Simulation summary

Within r²SCAN, a C-on-O substitution (CO) (site 1 of 4) in CaGa₄O₇ (C2/c) (1 in 14) is found to have a calculated widest band gap in the vicinity of the Fermi level of 1.481 eV and a calculated energy of the lowest unoccupied state relative to the highest occupied state of 1.481 eV.

A Bi-on-Nb substitution (BiNb) (site 1 of 2) in Nb₂GeO₆ (Cc) (25% Bi) was studied in rev-vdW-DF2, where its calculated widest band gap in the vicinity of the Fermi level equals 0.638 eV and its calculated energy of the lowest unoccupied state relative to the highest occupied state equals 0.638 eV.

Within HSE, a neutral interstitial Ar atom (Arᵢ) in SrCa₈Sb₆ (R3̄) (30-atom cell) is found to have a calculated widest band gap in the vicinity of the Fermi level of 1.542 eV and a calculated energy of the lowest unoccupied state relative to the highest occupied state of 1.542 eV.

Within GGA-PBEsol, a neutral Te-on-Se antisite defect (TeSe) (site 2 of 2) in a sheet of ReSeTe (36-atom cell) is found to have a calculated widest band gap in the vicinity of the Fermi level of 0.982 eV and a calculated energy of the lowest unoccupied state relative to the highest occupied state of 0.982 eV.

Within r²SCAN, a Te-on-S substitution (TeS) (site 1 of 4) in In₃GaS₄ (P2/m) (1 in 16) is found to have a calculated widest band gap in the vicinity of the Fermi level of 1.659 eV and a calculated energy of the lowest unoccupied state relative to the highest occupied state of 1.659 eV.

A Ga-on-Al substitution (GaAl) (site 1 of 3) in InAl₃N₄ (R3m) (1 in 12) was studied in LDA, where its calculated widest band gap in the vicinity of the Fermi level equals 1.270 eV and its calculated energy of the lowest unoccupied state relative to the highest occupied state equals 1.270 eV.

Te substituting for Sb in Ga5AlP4Sb2 (Pmm2) (1 in 8) was studied in r2SCAN+D3(BJ)-ATM, where its calculated widest band gap in the vicinity of the Fermi level equals 0.685 eV and its calculated energy of the lowest unoccupied state relative to the highest occupied state equals 0.000 eV.

Within LDA, B₄PAsSb₂ (Pmm2) is found to have a calculated widest band gap in the vicinity of the Fermi level of 0.341 eV and a calculated energy of the lowest unoccupied state relative to the highest occupied state of 0.341 eV.